Simulation summary

Calculations on the reaction Hf(OiPr)4 → Hf(OiPr)3* + OiPr* (Hf(OiPr)4 = tetraisopropoxohafnium) on wurtzite CoO(0001) with 5.7 bridging OH per nm² (a model of cobalt's native oxide) (1.40 nm² cell) with optB88-vdW//r2SCAN+rVV10 (remark: not checked against measurements; this method nearly closes the oxide's gap) yield a final-state energy with products adsorbed, relative to reactants at infinite separation of -2.57 eV. Calculations on the etch step *IrO + *O → IrO2(g) (the Ir is an adatom, and takes O from the terrace) on Ir(111) with a terrace O density of 8.8 per nm² (cell area 1.02 nm²) with r2SCAN+rVV10 yield a r(Ir-O) at the TS, bond formed of 2.51 angstrom, an Ir–O distance at the saddle point, shorter of two bonds broken by the reaction of 2.43 angstrom, an Ir-O interatomic distance at the saddle point, longer of two bonds the reaction breaks of 3.57 angstrom and a ν$_{imag}$ of the transition state (lower bound) of 248 1/cm. With LAK on r2SCAN geometries, we obtain for an O atom (neighbours Zn at 1.92 Å (which has 4 O), Zn at 1.95 Å (4 O), In at 2.04 Å (2 O); 3.54 Å from the defect) at an O vacancy holding one H (charge 0; as H on metal; the missing O was bonded to 2 In and 1 Ga; nearest metals Ga at 1.8 Å, In at 2.0 Å, In at 3.0 Å, Zn at 3.1 Å and In at 3.8 Å) in low-density amorphous InGaZnO$_4$ (4.75 g/cm³) (remark: a learned potential made the glass; this form is never the stable one in HSE06) a s-orbital spin population in the atom's PAW sphere of 0.008 electrons and a p-projected spin density integrated over the atomic PAW sphere of 0.122 electrons. With scalar-relativistic ωB97M-V, we obtain for the Br–Sn pair (neutral atoms, isolated) (collision treated classically, repulsive wall only, lowest state found, as a function of relative translational energy) (remark: not checked against measurements) a transport cross section at 100 eV of 4.98 Å², a transport cross section at 300 eV of 3.13 Å², a transport cross section at 1000 eV of 1.75 Å² and a transport cross section at 3000 eV of 0.912 Å². With DFT-r2SCAN, we obtain for TiAl$_3$ (space group I4/mmm, no. 139) a formation enthalpy of -0.44 eV/atom. In the lab, TiAl3 (DO22, I4/mmm) shows a formation enthalpy of -146.4 kJ/mol (298 K). Calculations on the reaction Ta((CH3)3CN)(N(CH3)2)3(g) + 6 Al(CH3CH(CH2)CH3)3(g) → Al3Ta(s) + 3 Al(CH3CH(CH2)CH3)2(N(CH3)2)(g) + (CH3)3CNH2(g) + 5 CH3CH(CH3)CH3(g) + 7 CH3C(CH2)CH3(g) with optB88-vdW//rev-vdW-DF2 (remark: this method missed its lab check, putting depositions too far uphill) yield an electronic reaction energy ΔE$_r$ of 0.24 eV, a reaction free energy ΔG(T = 200 °C, p$_i$ = 1 bar for each gas) of -6.49 eV, a reaction free energy ΔG(T = 300 °C, p$_i$ = 1 bar for each gas) of -7.83 eV and a reaction free energy ΔG(T = 400 °C, p$_i$ = 1 bar for each gas) of -9.14 eV. Calculations on F_ads on free-standing monolayer penta-PdS$_2$ with DFT-HSE06 (remark: such values missed their lab check) yield an ε(0/+) − E$_v$ of 0.85 eV, an E$_c$ − ε(0/+) of 1.34 eV, a position of the +1/0 defect transition level relative to E$_{vac}$ of -5.35 eV, an ε(-/0) − E$_v$ of 1.40 eV, an E$_c$ − ε(-/0) of 0.79 eV and a position of the 0/-1 defect transition level relative to E$_{vac}$ of -4.81 eV. With ωB97M-V/C-PCM//B3LYP-D4, we obtain for the formation of ZrCl(OH)$_3$ and Zr(OH)$_4$ from HCl and Zr(OH)$_3$(OZr(OH)$_3$) in an aqueous medium (undissociated solutes at 1 mol L⁻¹ in pure water, no explicit solvent molecules) (remark: checked against only a few measurements) a change in Gibbs energy on reaction at 25 °C of -39.5 kJ mol⁻¹. Calculations on amorphous indium gallium zinc oxide (In:Ga:Zn = 4:2:3 in atomic ratio) with interstitial hydrogen (averaged over all O with 2 In and 2 Zn nearest neighbours) with DFT-r2SCAN (remark: a learned potential made the glass; not checked against measurements) yield an energy offset from the mean O site, q = +1 of 0.01 eV. With DFT-PBEsol, we obtain for the band of the bend of CH bonded to two C and Ru (the 2nd highest in wavenumber of 6 such; one mode per cell) at the reacting site after the step Si-H* + RuCp2 → Si-Ru(C5H5)* + CpH on Si(100)-(2×1), with one H on each dimer atom (1.2 nm² cell) (remark: not checked against measurements; the product may have lower forms; rough, from few k-points) an IR band intensity per simulation cell (sum over both field directions parallel to the surface) of 2.7 km/mol. Calculations on the Cl_O defect in a-Ga-Zn-O (Ga/Zn = 1/1) (on a threefold O site with Ga (1.83, 1.84 Å) and Zn (1.98 Å) neighbors in the defect-free host, Fermi energy at the conduction band edge, with respect to ½Cl$_2$ and ½O$_2$) with DFT-r2SCAN (remark: a learned potential made the glass; not checked against measurements; one site in one model) yield a defect formation energy E^f[X^q] for q = +1 of 2.53 eV. With rev-vdW-DF2//r2SCAN+rVV10, we obtain for the reaction BH3(g) → BH2* + H* (dissociative adsorption) at the two atoms of one dimer (bare Ge and bare Ge) on adsorbate-free Si$_{0.5}$Ge$_{0.5}$(001)-(2×1) with its in-plane lattice constrained to that of Si (−2.0%) (surface supercell of 2.36 nm²) (remark: not checked against measurements; one random arrangement of the alloy) an E$_{ads}$ of the unreacted molecule (negative = bound) of -1.19 eV and a reaction energy ΔE, separated reactants → product of -1.14 eV. With rev-vdW-DF2, we obtain for a bilayer of GaSe-type In2SSe (Se-In-In-S from the bottom) on InSe in AbbA AccA stacking (anion positions in capital letters, lowest plane first, strained to remove the lattice mismatch) (remark: not checked against measurements) a dipole potential step (upper vacuum relative to lower vacuum) of -233.1 mV. Calculations on the elementary step CH$_3$C(CH$_3$)N* + * → CH$_3$C(CH$_2$)N* + H* on Co(0001) with harmonic transition-state theory on optB88-vdW//rev-vdW-DF2 (remark: the same calculation in rev-vdW-DF2 missed its lab check on barriers) yield a log10(k$_f$/s⁻¹) at 200 °C of 3.8, a log10(k$_f$/s⁻¹) at 300 °C of 5.3, a log10(k$_f$/s⁻¹) at 400 °C of 6.4 and a lg(k$_{rev}$/s⁻¹) at 300 °C, site-normalised, unit coverages of 5.8. Calculations on a vacancy of Ge next to a vacancy of Ge in diamond-cubic Ge (space group Fd-3m) (at the measured lattice, charge -3, spin 1/2, about C1 symmetry, nucleus: Ge with 3 Ge at 2.49 to 2.52 Å, with the most spin) with DFT-HSE06 (remark: probably depends on the cell's size; sensitive to the k-mesh; rough, as it's sensitive to the k-mesh; the isotropic part lacks core polarization) yield a ⁷³Ge principal hyperfine coupling constant of smallest magnitude of -215 MHz, a ⁷³Ge A-tensor principal component (second largest in magnitude) of -216 MHz and a largest-magnitude principal value of the ⁷³Ge hyperfine tensor of -239 MHz. Calculations on SiH2I2 adsorbed on amorphous Si3N4 with 4.3 NH2 and 4.3 NH per nm² (1.16 nm² cell) with r2SCAN+rVV10 (remark: one patch of a glass that a learned potential made; the adsorbed molecule has a nearly broken bond; the slab has a lower form) yield a shift in the slab cell's dipole moment caused by adsorption (positive end towards vacuum counted as positive) of -1.10 e Å, a ΔE$_{ZPE}$ of adsorption of 0.07 eV and an entropy change on adsorption (harmonic approximation, 250 °C, 1 bar) of -187 J/(mol K). Calculations on Co at the Σ11 (113) symmetric tilt boundary about [1$\bar{1}$0] in fcc Cu (substitutional solute on the Cu site, 3.14 atoms nm⁻²) with LDA + Landauer transport (remark: the same calculation in r2SCAN missed its lab check on pure metals' clean boundaries; the solute hardly binds there; the solute's site lies off the boundary plane; the functionals differ widely on the added resistance; what a magnetic solute adds depends strongly on the functional; may not be converged) yield an excess specific resistance relative to the clean boundary of 0.257 fΩ m², a RA product of 0.321 fΩ m², a mean reflection coefficient for electrons of 26.7 % and an areal Landauer conductance of 0.8333 ×10¹⁵ S/m². With RPBE//rev-vdW-DF2, we obtain for the reaction 1/2 [NiCl2]2(g) + 5/6 Si3H8(g) → NiSi2(s) + 1/2 SiCl4(g) + 10/3 H2(g) (remark: this method missed its lab check, putting depositions too far uphill) an electronic reaction energy ΔE$_r$ of -3.13 eV, a reaction free energy ΔG(T = 200 °C, p$_i$ = 1 bar for each gas) of -4.12 eV, a reaction free energy ΔG(T = 300 °C, p$_i$ = 1 bar for each gas) of -4.30 eV and a reaction free energy ΔG(T = 400 °C, p$_i$ = 1 bar for each gas) of -4.48 eV. Calculations on an In atom (with a share of the trapped electrons; neighbours O at 2.18, 2.18, 2.23 and 2.42 Å; nearest metal Ga at 2.64 Å; 1.52 Å from the defect) at an O vacancy (charge 0; the missing O was bonded to 1 In and 2 Ga; nearest metals In at 1.5 Å, Ga at 1.8 Å, Ga at 2.5 Å, Ga at 3.4 Å and Ga at 3.7 Å) in indium gallium oxide (amorphous, 1 In per 5 Ga) with DFT-r2SCAN (remark: a learned potential made the glass) yield a n$_s$(defect) − n$_s$(no defect) within the same atom's sphere of 0.15. Calculations on the gas-phase reaction InH2Ph → InH + C6H6 with transition-state theory on ωB97M(2)//PBE0-D3(BJ) (remark: not checked against measurements) yield a base-10 logarithm of the high-pressure limiting rate constant (in s⁻¹) at 200 °C of -12.9, a base-10 logarithm of the high-pressure limiting rate constant (in s⁻¹) at 300 °C of -8.3 and a base-10 logarithm of the high-pressure limiting rate constant (in s⁻¹) at 400 °C of -5.0. Calculations on the aqueous species GeCl(H$_2$O)$_2$⁺ (singlet trigonal-pyramidal species) with B3LYP-D4/C-PCM with no outer waters yield a length of the Ge–Cl bond of 2.263 angstrom and a Ge–O distance to the aqua ligand of 2.100 angstrom. Calculations on the Al–Ir pair (neutral atoms, isolated) (lowest-lying state found, measured from the free-atom dissociation limit) with scalar-relativistic PBE0 (remark: not checked against measurements; lacks spin-orbit coupling, which matters here) yield a V(r = 1.5 Å) of 8.922 eV, a V(r = 1.6 Å) of 4.301 eV, a V(r = 1.8 Å) of -1.033 eV and a V(r = 2 Å) of -3.003 eV. With HSE06+rVV10 on r2SCAN+rVV10 geometries, we obtain for a single Pd atom on free-standing graphene with a V_C monovacancy, 2% biaxial tensile strain (remark: not checked against measurements; leaving the opening costs more) a penetration barrier through the sheet from the landing site of 2.66 eV. Calculations on gaseous 4-FC6H4NH2⁺ (doublet, cation of: 4-fluoroaniline) with ωB97X-D3(BJ) yield a lowest Hirshfeld spin population on one C atom that bears no H of 0.13, a highest Hirshfeld spin population on one C atom that bears no H of 0.25, a min. Hirshfeld spin pop., single CH unit of -0.01, a maximum Hirshfeld spin population on a single CH group of 0.15 and a Hirshfeld spin density on F of 0.08.